We ran r²SCAN on ScRhP (Pnma) and found that its spectral position of the reflectivity minimum is 550 nm and its reflectance R(λ_dip) is 43 %.